We ran r2SCAN+rVV10 on Tl2HgSbS4 (space group C2) and found that its calculated band gap with spin-orbit coupling is 0.00 eV.
We ran r2SCAN on IrRhScSi2 (space group I-4m2, No. 119) and found that its states at Fermi level with spin-orbit coupling is 0.40 per eV per atom and its cohesive energy with spin-orbit coupling is 6.06 eV/atom.